DFT results

At the HSE06 level, Na3Li3Lu4O9 in Cm shows an ion-clamped dielectric constant of 3.11, a lowest optical phonon frequency at Γ of 40 cm^-1 and a maximum zone-center phonon frequency with LO-TO splitting of 749 cm^-1. At the r2SCAN level, Hf6Co2O in C2/m shows a site magnetic moment (max.) of 0.85 μ_B, a μ0M of 0.00 T, a magnitude of the spin polarisation P at the Fermi energy of 0.00 % and a min(E_non-FM) − EFM of -10 meV per magnetic atom. According to r²SCAN+rVV10, the (010) facet of AgGe2AsP2 in Cmc21 (remark: perhaps lowered by a distortion) has a surface energy σ of 0.65 J/m². According to r²SCAN+rVV10, rock-salt SrTe has a largest principal value of the r2SCAN BTE lattice thermal conductivity tensor at 300 K of 11.19 W m⁻¹ K⁻¹.